DFT results

Task: estimate the HSE06 result for a Zn dopant on an Al site next to an O vacancy defect (Zn_Al–Vac_O) in α-Al2O3 [No. 167] (lowest-energy configuration for each charge state) (remark: not checked against measurements).
Answer: trace of the relaxation volume tensor for q = +1, EF at the VBM 5.8 Å^3, relaxation volume at charge +1, Fermi level at the bottom of the conduction band 14.1 Å^3, change in formation energy per unit tensile biaxial strain in the (001) plane for charge state +1 with the Fermi level at the valence band maximum -78 meV/%, strain sensitivity of the defect formation energy under [100] uniaxial tensile stress, signed minimum over orientations (q = +1, Fermi level at VBM) -56 meV/% and strain coefficient of the formation energy (tension positive) for uniaxial loading along [100] with free lateral relaxation, most positive over orientations, charge +1, Fermi level at EV 18 meV/%

Task: estimate the r2SCAN result for a Mg dopant on a Hf site next to a Sn dopant on a Hf site (Mg_Hf–Sn_Hf) in monoclinic HfO2 (lowest-energy configuration for each charge state) (remark: not checked against measurements).
Answer: relaxation volume of the defect with charge 0 0.1 Å^3, strain derivative of the formation energy in charge state 0 under tensile biaxial strain in the (001) plane 28 meV/% and strain coefficient of the formation energy for uniaxial stress along [100], tension positive, charge state q = 0 -23 meV/%